First-principles data

According to DFT-r2SCAN, an O atom (bonded to 2 In and 2 Zn; 3.36 Å from the defect) at an O vacancy (charge 0; the missing O was bonded to 2 In and 2 Zn; nearest metals In at 1.5 Å, Zn at 1.8 Å, Zn at 2.2 Å, Ga at 3.0 Å and In at 3.1 Å) in non-crystalline In–Ga–Zn oxide with [In]:[Ga]:[Zn] = 1:1:4 (remark: not checked against measurements; a learned potential made the glass; with the core hole its sign may differ) has an O 1s BE shift (initial state only) vs. mean O BE of the defect-free film of -0.21 eV and a ΔE<sub>B</sub>(O 1s, initial state) with respect to the same site in the defect-free cell of -0.21 eV.
At the DFT-r2SCAN level, an O atom (bonded to 2 In and 2 Ga; 2.72 Å from the defect) at an O vacancy holding two H (charge 0; as two H on metals; the missing O was bonded to 3 Ga; nearest metals Ga at 1.9 Å, Ga at 2.3 Å, Ga at 2.4 Å, Ga at 2.9 Å and Ga at 3.0 Å) in amorphous In-Ga oxide (In:Ga = 1:2) (remark: not checked against measurements; a learned potential made the glass; with the core hole its sign may differ) shows an O 1s BE shift (initial state only) vs. mean O BE of the defect-free film of -0.18 eV and a ΔE<sub>B</sub>(O 1s, initial state) with respect to the same site in the defect-free cell of -0.22 eV.
According to DFT-r2SCAN, an O atom (bonded to 3 In and 1 Zn; to 4 In without the defect; 3.98 Å from the defect) at interstitial H (charge +1; as a hydroxyl; nearest metals Zn at 2.3 Å, Zn at 2.5 Å, Zn at 2.8 Å, Ga at 3.1 Å and Zn at 3.1 Å) in non-crystalline In–Ga–Zn oxide with [In]:[Ga]:[Zn] = 3:1:2 (remark: not checked against measurements; a learned potential made the glass; without the cell's charged background, about 0.2 eV higher per unit of positive charge; with the core hole its sign may differ) has an O 1s BE shift (initial state only) vs. mean O BE of the defect-free film of -0.02 eV and a ΔE<sub>B</sub>(O 1s, initial state) with respect to the same site in the defect-free cell of 0.07 eV.
According to DFT-r2SCAN, an O atom (bonded to 3 Ga; 3.30 Å from the defect) at an O vacancy (charge +2; the missing O was bonded to 3 Ga; nearest metals Ga at 1.8 Å, Ga at 2.0 Å, Ga at 2.4 Å, Ga at 3.2 Å and Ga at 3.2 Å) in amorphous Ga-Zn oxide (Ga:Zn = 5:1) (remark: not checked against measurements; a learned potential made the glass; without the cell's charged background, about 0.2 eV higher per unit of positive charge; with the core hole its sign may differ) has an O 1s BE shift (initial state only) vs. mean O BE of the defect-free film of 0.73 eV and a ΔE<sub>B</sub>(O 1s, initial state) with respect to the same site in the defect-free cell of -0.08 eV.
At the DFT-r2SCAN level, an O atom (bonded to 4 In; 3.54 Å from the defect) at an O vacancy holding one H (charge -1; as H on metal; the missing O was bonded to 2 In and 2 Zn; nearest metals In at 1.6 Å, In at 2.0 Å, Zn at 2.1 Å, Zn at 3.2 Å and Zn at 3.5 Å) in non-crystalline In–Ga–Zn oxide with [In]:[Ga]:[Zn] = 5:1:3 (remark: not checked against measurements; a learned potential made the glass; metals trap two of the electrons, and in HSE06 such forms are almost never as stable as charge +1; without the cell's charged background, about 0.2 eV higher per unit of positive charge; with the core hole its sign may differ) shows an O 1s BE shift (initial state only) vs. mean O BE of the defect-free film of -0.29 eV and a ΔE<sub>B</sub>(O 1s, initial state) with respect to the same site in the defect-free cell of -0.14 eV.
At the DFT-r2SCAN level, an O atom (of a hydroxyl; neighbours Zn at 2.04 Å (which has 5 O), Zn at 2.06 Å (4 O), In at 2.21 Å (5 O); H at 0.984 Å; 0.98 Å from the defect) at two interstitial H from a split H2 (charge 0; as one H on metal and a hydroxyl; the metals nearest to either H are Zn at 1.7 Å, In at 2.1 Å, Zn at 2.5 Å, Zn at 2.5 Å and In at 2.7 Å) in non-crystalline InGaZnO<sub>4</sub> formed by cooling at 270 kelvin per picosecond (remark: not checked against measurements; a learned potential made the glass; with the core hole its sign may differ) shows an O 1s BE shift (initial state only) vs. mean O BE of the defect-free film of 0.97 eV and a ΔE<sub>B</sub>(O 1s, initial state) with respect to the same site in the defect-free cell of 1.88 eV.
At the DFT-r2SCAN level, an O atom (bonded to 3 Ga; 2.87 Å from the defect) at interstitial H (charge +1; as a hydroxyl; nearest metals Ga at 2.4 Å, In at 2.6 Å, Ga at 2.7 Å, Zn at 2.9 Å and Ga at 3.2 Å) in non-crystalline In–Ga–Zn oxide with [In]:[Ga]:[Zn] = 1:3:2 (remark: not checked against measurements; a learned potential made the glass; without the cell's charged background, about 0.2 eV higher per unit of positive charge; with the core hole its sign may differ) shows an O 1s BE shift (initial state only) vs. mean O BE of the defect-free film of 0.76 eV and a ΔE<sub>B</sub>(O 1s, initial state) with respect to the same site in the defect-free cell of 0.14 eV.
According to DFT-r2SCAN, an O atom (bonded to 1 Ga and 3 Zn; 2.79 Å from the defect) at interstitial H (charge +1; as a hydroxyl; nearest metals In at 2.4 Å, Zn at 2.4 Å, Zn at 2.5 Å, Zn at 2.6 Å and Zn at 2.7 Å) in non-crystalline In–Ga–Zn oxide with [In]:[Ga]:[Zn] = 2:1:3 (remark: not checked against measurements; a learned potential made the glass; without the cell's charged background, about 0.2 eV higher per unit of positive charge; with the core hole its sign may differ) has an O 1s BE shift (initial state only) vs. mean O BE of the defect-free film of 0.24 eV and a ΔE<sub>B</sub>(O 1s, initial state) with respect to the same site in the defect-free cell of -0.04 eV.